{"compound": "a 4-atom Zn cluster on bare α-Al2O3(0001)", "system": "lowest flat-lying form", "method": "r²SCAN+rVV10", "remark": "the flat form isn't level", "shortest Zn-Zn bond length in the cluster [Å]": 2.44, "min. distance to a surface oxygen atom [Å]": 2.10, "overall charge state of the cluster from Bader charge analysis [e]": 0.19, "ms of the cluster (Hirshfeld, net) [Bohr magnetons]": 0.0, "cluster/support interaction energy with the isolated cluster kept at its adsorbed geometry (positive for attraction) [eV]": 2.89}